[rev-vdW-DF2] α-cristobalite SiO2(101) with 4.9 single silanols per nm², band of the antisymmetric Hf-N stretch of N bonded to two C and Hf (mixed with the rock of CH3 bonded to N; symmetric N-C stretch of CH3 bonded to N; one mode per cell) at the reacting site after the step Mg-O-H* + Hf(NMe2)4 → Mg-O-Hf(NMe2)3* + HNMe2 (earlier: MgCp2 binds at O-H and loses Cp as CpH, then H2O replaces the grafted group's Cp with OH, releasing CpH), 1.6 nm² cell (remark: such values missed their lab check in r2SCAN+rVV10; the product may have lower forms): harmonic wavenumber = 528 cm^-1